r²SCAN+rVV10 run on film of cubic HfN(100) on orthorhombic CaCl2(100) (remark: this method failed a lab check: work of separation) finished: work of separation W_sep = 0.53 J/m2
r²SCAN+rVV10 run on film of tetragonal CdSnAs2(110) on tetragonal CdSnP2(110) finished: ideal work of separation = 1.51 J/m2, shortest interatomic distance across the interface = 2.52 angstrom, dipole-induced energy shift at the interface = -0.12 eV
r²SCAN+rVV10 with HSE06 band edges run on tetragonal CuGaTe2(103)/tetragonal AgInSe2(103) interface, coincidence cell 2 (remark: not checked against measurements) finished: valence-band offset (CuGaTe2 minus AgInSe2) = 0.69 eV, conduction-band offset (CuGaTe2 minus AgInSe2) = 1.01 eV
r²SCAN+rVV10 with HSE06 band edges run on Pt(001)/scheelite-structured HfGeO4(001) interface finished: Φ_Bn = 2.42 eV
HSE06 run on 4H-SiC(0001) contacted by Ti(0001), with chlorine in an interstitial site at the interface, 3.05×10¹⁴ cm⁻² (remark: the contact is strongly strained; a lone dopant may differ; an idealized interface; the same calculation in r2SCAN failed its lab check on Si and Ge) finished: relative energy of the interstitial in the interior of 4H-SiC (main interface site = 0) = 10.16 eV, interfacial interstitial energy relative to the main interface site = 0.00 eV, energy of an interstitial in bulk Ti relative to the main interface site = 0.25 eV
r²SCAN run on OsB2/ZnO(0001) stack finished: interfacial energy σ = 1.06 J/m2
r²SCAN+rVV10 with HSE06 band edges run on F-43m BeTe(110) on P4/nmm LaOF(100) finished: valence-band offset (BeTe minus LaOF) = 3.16 eV, conduction-band offset (BeTe minus LaOF) = -0.85 eV
r²SCAN run on Ag on 4H-SiC(000-1) finished: interfacial energy σ = 2.12 J/m2
r²SCAN run on BaSi6/AlGaN2(000-1) stack finished: interfacial energy σ = 0.46 J/m2
r²SCAN with HSE06 band edges run on Ir2Si/Si(001) stack, with Pt segregated at the interface (remark: this method failed its lab check) finished: Φ_Bn = 0.83 eV, Φ_Bp = 0.29 eV
r²SCAN run on Sc/CdSe(000-1) stack finished: interfacial energy σ = -1.82 J/m2
r²SCAN with HSE06 band edges run on YC2 on GaN(000-1) (remark: this method failed its lab check) finished: Φ_Bn = 0.72 eV, Φ_Bp = 2.44 eV
r²SCAN+rVV10 with HSE06 band edges run on cubic SiGe(110)/tetragonal HgCdTe2(100) [zincblende (110)] interface finished: valence-band offset (SiGe minus HgCdTe2) = 0.77 eV, conduction-band offset (SiGe minus HgCdTe2) = 1.35 eV
r²SCAN+rVV10 with HSE06 band edges run on WC-type ZrTe(11-20)/hexagonal BN(0001) interface (remark: this method failed a lab check: a barrier's change between two metals on one substrate) finished: Φ_Bn = 2.35 eV, Φ_Bp = 3.17 eV
HSE06 run on tetragonal AlInAs2(001) [zincblende (100)]/chalcopyrite MgGeP2(001) interface (remark: not checked against measurements) finished: valence-band offset (AlInAs2 minus MgGeP2) = 0.50 eV, conduction-band offset (AlInAs2 minus MgGeP2) = -0.17 eV
r²SCAN+rVV10 with HSE06 band edges run on chalcopyrite MgGeAs2(101)/tetragonal AgGaSe2(101) interface, coincidence cell 2 (remark: this method missed its lab check) finished: valence-band offset (MgGeAs2 minus AgGaSe2) = 0.41 eV, conduction-band offset (MgGeAs2 minus AgGaSe2) = 0.54 eV